1. BaPbZr2O6 (Amm2): PBEsol computed E_gap 3.42 eV
2. Ni2CoFe (R3m): PBE DOS near E_F (about ±0.2 eV) 1.155 states/eV per atom, spin polarisation of the electronic states near the Fermi level -73.00 %, highest spin moment of any atom 2.751 Bohr magnetons
3. CsPbI2Br (Pmmm), started as P21/m: r2SCAN (remark: doubtful: it includes the strain energy of another functional's geometry) relative energy vs. the Pmmm polymorph -0.01 meV atom⁻¹
4. MgLi2 (Fd-3m): LDA computed E_gap 0.00 eV
5. NbHfN2 (P2/m): rSCAN DOS near E_F (about ±0.4 eV) 0.423 states/eV per atom
6. Si2GeN4 (P1), +0.5% uniaxial strain along [010]: PBEsol static k value 8.7
7. Al3RhRu4Ti2 (P4mm): PET-OMat-S (machine-learned potential) bulk modulus 197 GPa
8. NbCrSe4, 2D form, in-plane strain: -1.2%, biaxial: PBEsol magnetic moment per atom 0.38 μB/atom
9. TiZrBa2O6 (Fm-3m), +1.5% biaxial (001) strain at constant perpendicular cell length: LDA electron effective mass 0.57 m_0
10. InS (indium monosulfide) (R3m): LDA lowest ω_opt(Γ) (< 0 if imaginary) 47.00 cm^-1
11. GaInO3 (I4/mcm), 2.5 GPa: PBEsol hole effective mass (harmonic mean over directions) 0.928 m_0
12. B1 lithium chloride, uniaxial strain ε = +0.8% along [001]: HSE06@PBE computed minimum direct band gap 7.834 eV; vs measured: unstrained LiCl (NaCl structure, Fm-3m): band gap = 9.4 eV